| Formula | Symmetry | Method | Result |
|---|---|---|---|
| r-BS | R-3m | rev-vdW-DF2 | crystal density 2.60 g/cm^3; energy above the lowest-energy combination of other phases -59 meV atom⁻¹ |
| ordered Mg₀.₅Hg₀.₅Se | P-4m2 | r2SCAN+rVV10 | crystal density 5.80 g/cm^3; energy above the lowest-energy combination of other phases 34 meV atom⁻¹; atomization energy per atom 2.81 eV per atom |